DFT results

We ran r2SCAN with HSE06 band edges on a Gd dopant on a Ba site in triclinic BaSi$_7$P$_{10}$ [P1, No. 1] (at the allowed chemical potentials that minimize its formation energy) (remark: further charges may be stable) and found that its formation energy with Fermi level at valence band top (charge +1) is 0.28 eV and its formation energy with Fermi level at valence band top (charge 0) is 1.52 eV.
When Nb vacancy in Ba3MgNb2O9 [P-3m1] (in the growth that favours it most) is calculated with r2SCAN with HSE06 band edges, the formation energy with Fermi level at valence band top (charge +3) is 0.99 eV, the formation energy with Fermi level at valence band top (charge +2) is 2.32 eV, the formation energy with Fermi level at valence band top (charge 0) is 4.35 eV, the formation energy with Fermi level at valence band top (charge -1) is 6.00 eV, the formation energy with Fermi level at valence band top (charge -2) is 8.50 eV and the formation energy with Fermi level at valence band top (charge -3) is 11.03 eV.
We ran r2SCAN with HSE06 band edges on O on F's site in AgBi4F13 [I-4] (site 2c at 0 0.5 0.25, in the growth that favours it most) (remark: further charges may be stable) and found that its formation energy with Fermi level at valence band top (charge 0) is 1.51 eV.
We ran r2SCAN with HSE06 band edges on La on Ba's site in Ba2CaF6 [Immm] (in the growth that favours it most) (remark: further charges may be stable) and found that its formation energy with Fermi level at valence band top (charge +1) is -7.09 eV, its formation energy with Fermi level at valence band top (charge -2) is 17.06 eV and its formation energy with Fermi level at valence band top (charge -3) is 25.70 eV.